Crystal; Space group; Case; observed; Method; Remark; Effective mass of electrons [m₀]
cubic perovskite barium titanate; -; -1.5% biaxial strain in the (110) plane; unstrained BaTiO3 (phase not stated): electron mass = 10 m_e (smallest effective mass, slightly oxygen-deficient); GLLB-SC; -; 0.73
Ba2ZrSnO6; #123; +1% biaxial strain in the (001) plane; -; WC; -; 0.31
MgSn5O6; #8; -; -; SCAN; -; 0.33
Ga2Al5As7; C2; -; -; PBEsol; doubtful; 0.32
cotunnite-type strontium hydride; -; -; -; PBEsol+D3(BJ); -; 0.60
La2Sc2InGa2N7; #44; -; -; PBEsol; -; 0.91
ordered YSc0.5In0.5N2; #160; -; -; mBJ; -; 0.50
GaPSe4; #82; -; -; revPBE+D3(BJ); doubtful: it relaxed to a cell whose proportions differ from the given one's by over 8%; 0.61
AlInGa2O6; Cm; -; -; PBE; -; 0.24
ordered WS1.5Te0.5; #44; -; -; PBE+D3(BJ); -; 0.44
ordered YSc2.5Al0.5N4; #123; -; -; r2SCAN; -; 0.25
Ca2TiSnO6; #25; -; -; PBE; doubtful; 1.54
Sc3In3AlN7; #8; +1% biaxial strain in the (001) plane; -; PBEsol; -; 0.49
Na2La2Sn3O10; I4/mmm; -; -; PBEsol; -; 0.29
YScN2; #227; -; -; SCAN; -; 0.20
Na2PtH4; I4/mmm; +1.5% biaxial strain in the (100) plane; -; PBEsol; -; 0.52